| formula | symmetry | system | theory | remark | result |
|---|---|---|---|---|---|
| Mo5W4 | I4/mmm, no. 139 | - | PET-OMAD-S (machine-learned potential) | - | ΔHf 0.00 eV/atom |
| SSb2Te2 | - | neutral missing S atom (3-fold site) in a sheet, 40 atoms per supercell | HISS+SOC | doubtful: the cells may differ in a second way, such as a distortion that only some of them made, so their differences needn't come from the stated change | ionisation energy 5.72 eV |
| Rh2CoCu2Al5 | Amm2 | (010) surface, 6.3 Å film | EV93 | - | vacuum work function 4.27 eV |
| Pd3Ni3Ge2Si | P-62m | (10-10) surface, 5.4 Å film | DFT-PBEsol | - | vacuum work function 4.70 eV |
| (110) MnRh2Ti surface | P4/mmm, no. 123 | thickness t = 8.7 Å | DFT-PBEsol | - | magnetic moment 1.07 Bohr magnetons per atom |
| AsPS4Sc8 | Amm2, no. 38 | - | DFT-PBEsol | - | volume 18.3 Å3/atom |
| CeO6Ti2 | P-31m, no. 162 | - | MGGAC | - | harmonic average of the effective mass of holes over crystal directions 2.915 m_e |
| Au2Bi3 | P63/mmc | (0001) surface, 6.7 Å film | DFT-HSE06 | doubtful | density of states N(E) averaged over approximately EF ± 0.2 eV 0.736 states/eV per atom |
| RuNi4Ga5 | P4/mmm | - | DFT-HSE06 | - | computed band gap 0.00 eV |
| Al3Ta2Zn3 | Pmmm, no. 47 | neutral Al on the Ta site, supercell size: 32 atoms, reference: pure elements | BEEF-vdW | doubtful: it includes the strain energy of another functional's geometry | E_form 1.27 eV |
| Ba3Cu4Sb4 | C2/m | - | DFT-r2SCAN | - | smallest interatomic separation 2.576 angstrom |
| Fe4IrAl5 | P4/mmm | (110) surface, 4.1 Å film | HISS | - | computed band gap 0.00 eV |